DFT results

compound  system  functional  remark  result
CCHCCHCO(ads) → CHCCHC(ads) + CO(ads) on Ir(111)  -  rev-vdW-DF2  this method missed its lab check  activation energy from the adsorbed reactant 0.72 eV
ferroelectric orthorhombic HfO2  Hf monovacancy (V_Hf), charge -1, spin 1/2, about C1 symmetry, nucleus: Hf with 7 O at 2.06 to 2.39 Å, 3.23 Å from the atom with the most spin  r²SCAN on HSE06 geometries  the state is in doubt; the electron may be partly the host's own; the isotropic part lacks core polarization  ¹⁷⁷Hf isotropic hyperfine parameter a_iso -6.11 MHz; dipolar ¹⁷⁷Hf hyperfine coupling constant T (A∥ = a_iso + 2T) -0.15 MHz
gas-phase reaction CH3NH2 → CH2NH2 + H  -  a collision-limit estimate on ωB97M-V//PBE0-D3(BJ) with Lindemann falloff  not checked against measurements  upper-limit log10 k (k in s⁻¹) at 300 °C with 100 Pa of N2 as bath gas -19.1
clean Ru(0001) surface  reaction HfCp(NMe2)3 → C11H22HfN3* + H* (by C-H scission; HfCp(NMe2)3 = (cyclopentadienyl)tris(dimethylamido)hafnium) at a full inhibitor layer of benzotriazole (bound by benzotriazole → C6H5N3*; 1.9 per nm²), less one molecule per cell,, in-plane cell area 1.57 nm², pressure of the gas 10 Pa  transition-state theory on rev-vdW-DF2//r²SCAN+rVV10  not checked against measurements; a spectator ligand has slipped on or left its metal; assumes that the H is carried off; with estimated vibrations  log10 of the site-normalised net rate (s⁻¹) at 150 °C, parallel reactions not considered 3.5; log10 of the site-normalised net rate (s⁻¹) at 250 °C, parallel reactions not considered 1.6; log10 of the site-normalised net rate (s⁻¹) at 350 °C, parallel reactions not considered 0.2
amorphous In-Ga oxide (In:Ga = 2:1)  O atom (bonded to 2 In and 1 Ga; 2.22 Å from the defect) at interstitial H (charge -1; as a hydroxyl; nearest metals In at 2.4 Å, In at 2.5 Å, In at 2.6 Å, Ga at 2.8 Å and In at 3.1 Å)  HSE06 on r²SCAN geometries  such values missed their lab check; a learned potential made the glass; the structure isn't a minimum in HSE06; it may ionize in a larger cell; metals trap two of the electrons, and in HSE06 such forms are almost never as stable as charge +1  ¹⁷O quadrupole coupling constant (C_Q) 5.01 MHz
In-Ga-Zn oxide (amorphous, 1:1:2 metal atomic ratio)  O atom (bonded to 2 Ga and 1 Zn; to 1 In, 2 Ga and 1 Zn without the defect; 2.57 Å from the defect) at interstitial H (charge +1; as a hydroxyl; nearest metals Zn at 2.3 Å, Zn at 2.6 Å, Zn at 2.6 Å, In at 2.7 Å and In at 2.8 Å)  LAK on r²SCAN geometries  such values missed their lab check; a learned potential made the glass  ¹⁷O quadrupole coupling constant (C_Q) 4.18 MHz
interstitial O at the (211) twin boundary in θ-CuAl2  area per solute atom of 0.74 nm²  RPBE  not checked against measurements  solute-induced change in the work of separation per solute atom in the Rice-Wang model, lowest-energy site on either fracture surface (negative = embrittling) -0.32 eV
N3≡Ga• dangling bond near the Al2SiO5/GaN(0001) interface  0.9 Å into the GaN from interface 1, the Ga face, (0001), of GaN against Al2SiO5, total charge 0, reaction: Ga• + H2 → Ga-H + H  DFT (r2SCAN)  one path at one site in one model; the end was held apart, and is no minimum; the released atom ends up bonded, not free; only H's modes are counted; not checked against measurements  change in forward barrier height due to zero-point energy, for hydrogen -0.162 eV; ΔE_ZPE‡ (forward, D) -0.115 eV; ΔE_ZPE,rev (H) -0.014 eV; ΔZPE of the reverse barrier with deuterium -0.010 eV; change in reaction energy due to zero-point energy, for hydrogen -0.148 eV; ZPE(final state) − ZPE(initial state), D isotope -0.104 eV